Within harmonic transition-state theory on r2SCAN+rVV10//rev-vdW-DF2, the reaction Ru(dmpd)2* → Ru(dmpd)* + dmpd* on Ru(0001) precovered with 1.3 dmpd per nm² (1.59 nm² cell, dmpd: 2,4-dimethylpentadienyl) (remark: the same calculation in rev-vdW-DF2 missed its lab check on clean surfaces' barriers; any barrier to entering the layer is left out; the saddle is mainly another motion than the bond's breaking; may be too fast, as any rise to the separated fragments isn't counted) is found to have a log10 of the unblocked reaction probability per gas-surface encounter at 300 °C (no blocking by the layer) of -1.8.
the reaction MoO2Cl2* → MoOCl2* + O* on Mo(110) precovered with 14.3 Al per nm² (1.12 nm² cell) was studied in harmonic transition-state theory on r2SCAN+rVV10//rev-vdW-DF2 (remark: the same calculation in rev-vdW-DF2 missed its lab check on clean surfaces' barriers; may be too fast, as any rise to the separated fragments isn't counted), where its log10 of the reaction probability per gas-surface collision at 300 °C equals 0.0.
Rh(hfac)(CO)2(ads) → Rh(hfac)(CO)(ads) + CO(ads) on Rh(111) bearing 7.6 O atoms per square nanometre (1.57 nm² cell, hfac: hexafluoroacetylacetonate) was studied in harmonic transition-state theory on rev-vdW-DF2 (remark: this method missed its lab check on clean surfaces' barriers; the layer has a lower arrangement that the search missed; the layer rearranges into a higher form than its reference, and a lower one may exist; the search may have missed a lower arrangement of the layer; may be too fast, as any rise to the separated fragments isn't counted), where its log10 of the unblocked reaction probability per gas-surface encounter at 300 °C (no blocking by the layer) equals 0.0.
the reaction Ir(C2H4)2(Cp)* → Ir(cyclo[CCHCHCHCH])(C2H4)2* + H* on Ir(211) precovered with 7.7 CO per nm² (lateral cell area: 1.82 nm²) was studied in harmonic transition-state theory on r2SCAN+rVV10//rev-vdW-DF2 (remark: the same calculation in rev-vdW-DF2 missed its lab check on clean surfaces' barriers; the barrier may be far too high, as the top wasn't joined to the reactant; any barrier to entering the layer is left out; no saddle, as the path falls straight to the products; may be too fast, as any rise to the separated fragments isn't counted), where its log10 of the unblocked reaction probability per gas-surface encounter at 300 °C (no blocking by the layer) equals 0.0.